Simulation summary

| crystal | space group | system | functional | result |
|---|---|---|---|---|
| Zr10Ga6N | P-31m | - | r2SCAN | bulk modulus 121 GPa |
| NaYbMo₂O₈ | I4̄, #82 | - | r2SCAN | magnetic polarization J 0.079 T |
| La₂SbTe | R3̄m, #166 | - | r2SCAN+rVV10 | R(450 nm) 33 %; R(550 nm) 31 %; R(633 nm) 28 %; R(650 nm) 28 % |
| C5H8N2 | P21/c | - | r2SCAN+rVV10 | elastic stiffness constant C46 -1.1 GPa |
| La₅Ge₃N | I4/mcm, #140 | - | r2SCAN | minimum La–N interatomic distance 2.35 Å; minimum La–Ge interatomic distance 3.18 Å |
| LaNi2In5 | Immm | - | r2SCAN | position of the reflectivity dip 520 nm; reflectivity at the dip wavelength 52 % |
| Te₂SO₇ | Pmn2₁, #31 | - | GW (G0W0@r2SCAN) | computed band gap 5.78 eV |
| VCoRuRh | Pmmm, #47 | - | r2SCAN + spin-orbit coupling | anisotropy constant K 0.33 MJ/m³; MAE 0.10 meV per magnetic atom |
| TiZn2Ga | P4/mmm | - | r2SCAN | occupation n_4p per Ga atom 3.0; Ga 4p-band center vs. EF (occupied states) -3.37 eV |
| K3Mn2PaSe6 | C2/m | - | r2SCAN+rVV10 | E above hull 10 meV per atom; energy of cohesion 4.10 eV atom⁻¹; D_calc 4.87 g/cc; ΔHf (incl. SOC) -1.380 eV atom⁻¹ |
| K₃AgHf₃S₈ | R3̄m, #166 | - | r2SCAN shifted to the HSE06 gap | n⊥c (λ = 589 nm) 2.90; nc(589 nm) 2.37 |
| CuInSeS | Cc, #9 | - | r2SCAN shifted to the HSE06 gap | n∞ 2.89; electronic contribution to the dielectric constant 8.35; RI at 589 nm 3.02; zero-frequency electronic birefringence Δn(0) 0.053; birefringence at 589 nm 0.062; photon energy hν at the 1 per micron onset of direct absorption 1.03 eV |
| La2PtZn4Ga3 | P-4m2 | - | r2SCAN | resistivity × MFP, worst axis 16.9 ×10⁻¹⁶ Ω m² |
| Ba₆Bi₂SbAt₃ | C2/m, #12 | 121Sb Mössbauer spectroscopy | r2SCAN+rVV10 | Sb Mössbauer isomer shift with respect to InSb 1.14 mm/s; quadrupole coupling eQV_zz at the Sb site -1.98 mm/s; EFG Vzz (Sb) 4.51 ×10²¹ V/m²; η of the EFG at Sb 0.01 |
| CaRh2GeP | I4mm | - | r2SCAN | V/N 16.8 A^3/atom |
| K2LaP2S7 | P21/c | - | r2SCAN+rVV10 | mean Bader atomic volume of potassium 21.9 Å^3; mean Bader atomic volume of lanthanum 20.9 Å^3; mean Bader atomic volume of phosphorus 10.2 Å^3; mean Bader atomic volume of sulfur 31.4 Å^3 |